1. CH3CH2CH2C adsorbed on Al/Ru-terminated RuAl(110): rev-vdW-DF2 shortest C–Ru bond length between adsorbate and surface 1.93 Å, shortest C–Al bond length between adsorbate and surface 2.48 Å, maximum C-C bond length within the adsorbate 1.54 Å
2. CH2CH2I adsorbed on Ru(0001) precovered with 2.9 CH2CHCH2 per nm², 1.02 nm² cell: rev-vdW-DF2 (remark: an adsorbed state may be short-lived) shortest C–Ru bond length between adsorbate and surface 2.21 Å, shortest I–Ru bond length between adsorbate and surface 2.68 Å, d_max(C-H) within the adsorbate 1.11 Å, d(C–C) in the adsorbate 1.48 Å, d(C–I) in the adsorbate 2.31 Å